Simulation summary

crystal	space group	method	result
LiNiBe5	P-6m2	DFT (r2SCAN)	modulus of rigidity 104 GPa; E-modulus 239 GPa
AlVF6	R-3	r²SCAN+U	cell volume per atom 11.6 Å^3/atom